Computed values

Crystal  Symmetry  System  Functional  Remark  Result
gallium substituting for zinc at the 180-degree domain wall on (11-20) in wurtzite ZnO  -  armchair-oriented inversion boundary, net defect charge +1 e, 116 Å² of interface per defect  r2SCAN+rVV10  not checked against measurements; uncorrected for its images' field, which can attract the wall  binding energy to the wall (positive if they attract) 0.034 eV; size of its energy difference between the two domains 0.000 eV
Al3Pd2  P-3m1  V_Al, Wyckoff site with 1 equivalent positions per conventional cell, oriented site-symmetry symbol -3m.  PBEsol + dilute-defect thermodynamics  the same calculation in r2SCAN missed its lab check on diffusion in compounds  effective (Arrhenius) formation energy at 300 °C (stoichiometric crystal) 2.09 eV; effective (Arrhenius) formation energy at 300 °C (0.2 at.% excess Al) 2.34 eV; effective (Arrhenius) formation energy at 300 °C (0.2 at.% excess Pd) 1.78 eV
gas-phase dissociation RhMeF⁺ → RhF⁺ + CH3  -  -  ωB97M-V//ωB97X-D3(BJ)  not checked against measurements  dissociation energy at 0 K 2.32 eV
gas-phase protolysis Si(CH3)3(N(CH3)2) + HCOOH → Si(CH3)2(N(CH3)2)(OCHO) + CH4  -  -  PW6B95-D3(BJ)//ωB97X-D3(BJ)  the same calculation in ωB97M-V missed its lab check on activation energies  activation enthalpy at 298 K (from separated reactants, singlet path) 144.7 kJ/mol
amorphous InGaZnO4 with a low mass density of 5.24 g cm⁻³  -  O atom (bonded to 2 Ga and 1 Zn; 2.16 Å from the defect) at interstitial H (charge +1; as a hydroxyl; nearest metals Ga at 2.4 Å, Ga at 2.5 Å, Ga at 2.5 Å, Ga at 2.6 Å and Zn at 2.8 Å)  DFT (r2SCAN)  not checked against measurements; a learned potential made the glass; without the cell's charged background, about 0.2 eV higher per unit of positive charge; with the core hole its sign may differ  initial-state O 1s binding-energy shift (relative to its element's mean in the defect-free film) -0.01 eV; initial-state O 1s binding-energy shift (relative to the same atom without the defect) 0.26 eV
diamond-structure Ge (Fd-3m) in which Ga replaces 1.56% of the atoms (N_Ga = 6.8×10²⁰ cm⁻³)  -  periodic neutral impurities, r2SCAN lattice of the undoped host, spin-orbit coupling neglected, conduction band minimum taken at the L point  TASK on r2SCAN geometries  not checked against measurements  dopant scattering potential for holes (rms matrix element times cell volume, between states 0.55 Å⁻¹ apart and 0.38 eV from the band edge) 53 eV Å³
gaseous Ti(CH3CH(CH3)O)4  -  10 Pa in 100 Pa of N2  unimolecular rate theory on r2SCAN-D4//PBE0-D3(BJ)  the same calculation in ωB97M-V missed its lab check on main-group rates  log10 of the total one-step unimolecular decomposition rate in s⁻¹ (100 °C) -13.3; log10 of the total one-step unimolecular decomposition rate in s⁻¹ (200 °C) -7.6; log10 of the total one-step unimolecular decomposition rate in s⁻¹ (300 °C) -3.8; log10 of the total one-step unimolecular decomposition rate in s⁻¹ (400 °C) -1.2; temperature at which the total one-step unimolecular decomposition rate reaches 0.01 s⁻¹ 365 °C
the reaction HCOOH* → COOH* + H* on Ru(0001) precovered with 1.3 (EtCp) per nm²  -  1.59 nm² cell  harmonic transition-state theory on optB88-vdW//rev-vdW-DF2  the same calculation in rev-vdW-DF2 missed its lab check on clean surfaces' barriers; any barrier to entering the layer is left out  log10 of the reaction probability per collision from the gas (300 °C, if the layer doesn't block it) 0.0
acetylacetone (enol) adsorbed on bare NiSi(010), in the setting Pnma, whose b is the shortest axis  -  intact molecule, surface coverage 0.89 nm^-2  vdW-DF2  the thin slab distorts; the surface is metastable, as it has a lower form  shortest bond from adsorbate O to surface Si 1.81 Å
B at the Σ3 (112)[1-10] symmetric tilt grain boundary in bcc W  -  most stable interstitial site, one solute atom per 0.74 nm²  DFT (r2SCAN)  this method missed its lab check  segregation energy from an interstitial site in bulk W (negative if bound) -1.70 eV
reaction in which Cl2 in water oxidizes the germanium–silicon bond of the SiGe model cluster Ge(SiH3)(OH)2-SiH3  -  one-step oxidation, [etchant] = 1 M, 3 extra explicit H2O  ωB97M-V/SMD//B3LYP-D4  this method missed its lab check  Gibbs energy of the reactant complex relative to the separated reactants (25 °C) 17.4 kJ/mol; Gibbs energy of the transition state relative to the separated reactants (Ge-Cl forms, Si-Cl forms, Ge-Si breaks and Cl-Cl breaks, 25 °C) 81.1 kJ/mol; Gibbs energy of the product complex relative to the separated reactants (25 °C) -356.8 kJ/mol
bixbyite In2O3  -  Mn_In, charge 0, spin 2, on the In site with 6 O at a mean 2.19 Å, about C2 symmetry, nucleus: In with 6 O at 2.13 to 2.25 Å, 3.31 Å from the atom with the most spin, mean of 2 alike  r2SCAN on HSE06 geometries  the isotropic part lacks core polarization  isotropic ¹¹⁵In hyperfine coupling a 27.5 MHz; axial ¹¹⁵In hyperfine coupling b (A∥ = a + 2b) 1.03 MHz
antipolar orthorhombic (Pbca) HfO2 with Pb on 6.25% of the cation sites and compensating vacancies on 3.12% of the O sites  -  stress-free, one quasi-random Hf30Pb2O62 cell  DFT-LDA  not checked against measurements  energy relative to the polar Pca21 phase -19.2 meV per formula unit
pair of neutral N and Kr atoms in vacuum  -  state: lowest found, energy reference: free atoms  scalar-relativistic r2SCAN  not checked against measurements  interaction energy (2.6 Å apart) 0.251 eV; interaction energy (2.8 Å apart) 0.113 eV; interaction energy (3 Å apart) 0.045 eV; interaction energy (3.25 Å apart) 0.009 eV
reaction Cu(acac)2* → Cu(CH3C(O)CHC(CH2)O)(acac)* + H* on Al-terminated θ-CuAl2(001) precovered with 2.7 CH3CH(CH2)CH3 per nm²  -  1.83 nm² cell, acac: acetylacetonate  rev-vdW-DF2  this method missed its lab check on clean surfaces' barriers; the surface itself rearranges; it may split as it lands; the search may have missed a lower arrangement of the layer  activation barrier from the adsorbed reactant 1.02 eV
aqueous cleavage of the Ge-H bond of GeH(GeH3)2-H (a cluster model of germanium) by HF with acetic acid  -  microsolvated by 3 additional H2O, c(preassociated etchant) = 1 mol/L, direct path without an adduct  PBE0-D3(BJ)/SMD//B3LYP-D4  this method missed its lab check; ωB97M-V's barriers for Ge and SiGe are far above those from measured etch rates  Gibbs energy barrier at 25 °C (largest rise from the reactants or any minimum reached first) 130.2 kJ/mol; log10 of the Eyring rate per bond in s⁻¹ (25 °C, 1 mol/L of preassociated etchant) -10.0
interstitial hydrogen in amorphous gallium zinc oxide (Ga:Zn = 1:5)  -  realization no. 6 of the 150-atom cell  DD-PBE0  a learned potential made the glass; the activation energy is too high, to judge by measurements  long-range migration barrier from the deepest site (charge +1) 1.45 eV
amorphous SiO2 with Si-bound CH3 groups at an areal density of 4.1 nm⁻²  -  reaction SiMe3(NMe2) → SiMe3* + NMe2* (opening one of the surface's Si-O bonds; SiMe3(NMe2) = (dimethylamino)trimethylsilane), surface cell area 1.45 nm²  r2SCAN+rVV10  may include the release of crowding strain; one patch of a glass that a learned potential made; the slab may have a lower form  length of the new Si-O bond in the product 1.67 Å; length of the new N-Si bond in the product 1.73 Å
pair of neutral Cl and Sb atoms in vacuum  -  lowest state found, a positive value means Sb is the positive end of the dipole  scalar-relativistic r2SCAN  -  dipole moment (2 Å apart) 0.01 D; dipole moment (2.2 Å apart) 1.13 D
gas-phase DEA pathway from HfF(OH)2 to the fragment anion OH⁻ and its neutral counterpart HfF(OH)  -  -  ωB97M-V//ωB97X-D3(BJ)  not checked against measurements  thermochemical threshold energy at 0 K 3.65 eV
cubic BAs  F-43m  Zn on B's site, charge -1, no free-carrier scattering, 1e20 defects/cm³, 300 K, relaxation-time approximation  HSE06 (partly with r2SCAN force constants) + T-matrix and Boltzmann transport  the same calculation in r2SCAN missed its lab check on dopants that give free carriers  phonon frequency (below which 50% of the heat is carried) 3.3 THz; phonon mean free path (below which 50% of the heat is carried) 220 nm
bond-breaking attack by aqueous HF2⁻, with NH4⁺ present, on the Si–O bond of the low-k SiOCH model cluster Si(CH3)(OH)2–OSiH3  -  explicit solvation by 3 extra waters, 1 molar etchant in preassociated form, associative channel  r2SCAN-D4/SMD//B3LYP-D4  this method missed its lab check  Gibbs energy of the reactant complex relative to the separated reactants (25 °C) 9.2 kJ/mol; Gibbs energy of the first transition state relative to the separated reactants (Si-F forms, 25 °C) 60.7 kJ/mol; Gibbs energy of the intermediate relative to the separated reactants (adduct, 25 °C) 44.4 kJ/mol; Gibbs energy of the second transition state relative to the separated reactants (Si-O breaks and H transfer, 25 °C) 58.1 kJ/mol; Gibbs energy of the product complex relative to the separated reactants (25 °C) -1.0 kJ/mol
W2C  P-31m  Ni on W's site, rich limits set by the pure elements or spontaneous vacancies, ignoring other compounds  RPBE on r2SCAN geometries  not checked against measurements  solution energy (W-rich, Ni from bulk Ni) 0.54 eV; solution energy (C-rich, Ni from bulk Ni) 0.49 eV
WSi2  I4/mmm  C11b-type, stress-relaxed (110)[1-11] shear, constant hydrostatic P = 4 GPa, stress and strain referenced to the unsheared crystal at P  DFT (r2SCAN)  -  shortest Si-Si distance (among the unstrained crystal's neighbours, at the highest stress) 2.52 Å; longest Si-Si distance (among the unstrained crystal's neighbours, at the highest stress) 2.95 Å; shortest W-Si distance (among the unstrained crystal's neighbours, at the highest stress) 2.52 Å; longest W-Si distance (among the unstrained crystal's neighbours, at the highest stress) 2.93 Å